First-principles data

trigonal iridium cobalt platinum silicide Ir₂CoPtSi₂ (#156) | r2SCAN | formation enthalpy -0.40 eV atom⁻¹
monoclinic calcium silver bismuth telluride Ca₂AgBiTe₄ (#10) | LDA | formation enthalpy -0.81 eV atom⁻¹
Hg2NCl (P63/mmc) | PBEsol | formation enthalpy 0.09 eV atom⁻¹
tetragonal intermetallic CoCu₂AuIn₂ (#115) | r2SCAN | formation enthalpy 0.12 eV atom⁻¹
tetragonal Cu₂HgSiS₄ (#121) | PET-MAD-S 1.6+D3(BJ) (machine-learned potential) | formation enthalpy -0.56 eV atom⁻¹
Pd5Ag2Se (I4mm) | PBEsol | formation enthalpy -0.07 eV atom⁻¹
CdPbPSb (I212121) | r2SCAN | formation enthalpy 0.04 eV atom⁻¹
cubic intermetallic TaNi₃ (#221) | MS2 | formation enthalpy -0.15 eV atom⁻¹
orthorhombic intermetallic Co₅Ga₃ (#65) | PET-OMat-S (machine-learned potential) | formation enthalpy -0.18 eV atom⁻¹
rhombohedral In₇GaAs₅Sb₃ (#160) | r²SCAN+rVV10+SOC (remark: doubtful: it includes the strain energy of another functional's geometry) | formation enthalpy -0.28 eV atom⁻¹
RhNiPt2Al4 (Imm2) | SOGGA (remark: doubtful: it includes the strain energy of another functional's geometry) | formation enthalpy -0.89 eV atom⁻¹
orthorhombic K₃TaSeTe₃ (#36), Cm order with 39% unlike pairs | PBEsol | formation enthalpy -0.80 eV atom⁻¹
monoclinic SnZrSe₂Te₂ (#12) | LDA (remark: doubtful: it includes the strain energy of another functional's geometry) | formation enthalpy -0.59 eV atom⁻¹
MgLi2SnSe4 (I-4) | PET-MAD-S 1.6 (machine-learned potential) | formation enthalpy -1.11 eV atom⁻¹
VRhTe (F-43m) | SOGGA | formation enthalpy -0.13 eV atom⁻¹
rhombohedral scandium indium sulfide ScInS₂ (#160) | PBEsol | formation enthalpy -1.33 eV atom⁻¹
orthorhombic intermetallic TiNi₃ (#59) | PBEsol | formation enthalpy -0.46 eV atom⁻¹; vs measured: TiNi3 (P63/mmc): formation enthalpy -140.3 kJ/mol
Zr7Te (Fm-3m) | HSE06 (remark: doubtful: it includes the strain energy of another functional's geometry) | formation enthalpy -0.17 eV atom⁻¹
ZrHfSnS6 (P3m1) | r2SCAN (remark: doubtful: it includes the strain energy of another functional's geometry) | formation enthalpy -1.40 eV atom⁻¹
tetragonal Li₂Bi₂O₂SSe (#99) | LDA | formation enthalpy -1.35 eV atom⁻¹
orthorhombic NaS₂TaO₇ (#63) | MACE-MPA-0+D3(BJ) (machine-learned potential) | formation enthalpy -2.02 eV atom⁻¹
monoclinic SbNbO₄ (#15) | LDA (remark: doubtful: it includes the strain energy of another functional's geometry) | formation enthalpy -2.42 eV atom⁻¹
monoclinic molybdenum tin platinum telluride MoSnPtTe₆ (#8) | LDA (remark: doubtful: it includes the strain energy of another functional's geometry) | formation enthalpy -0.09 eV atom⁻¹
rhombohedral copper indium tin oxide CuInSn₂O₆ (#146) | LDA (remark: doubtful: it includes the strain energy of another functional's geometry) | formation enthalpy -1.72 eV atom⁻¹
orthorhombic Pb₃Cd₂Se₂Te₃ (#71) | r2SCAN | formation enthalpy -0.52 eV atom⁻¹
tetragonal intermetallic Sc₈Ru₂ZnCu (#139) | PET-OMat-S (machine-learned potential) | formation enthalpy -0.30 eV atom⁻¹
LiUFe4Sb4 (Cmmm) | PET-OMat-S (machine-learned potential) | formation enthalpy 0.05 eV atom⁻¹
hexagonal intermetallic Cu₂Bi (#194) | LAK (remark: doubtful: it includes the strain energy of another functional's geometry) | formation enthalpy 0.47 eV atom⁻¹
Si2S3Se (P-1), P-1 order with 50% unlike pairs | LDA (remark: doubtful: it includes the strain energy of another functional's geometry) | formation enthalpy -0.62 eV atom⁻¹
rhombohedral LiGeP (#160) | PBEsol | formation enthalpy -0.33 eV atom⁻¹
hexagonal intermetallic RbPbBi (#186) | HSE06 | formation enthalpy -0.30 eV atom⁻¹
trigonal intermetallic Co₂Ga₃ (#164) | MS0 (remark: doubtful: it includes the strain energy of another functional's geometry) | formation enthalpy -0.26 eV atom⁻¹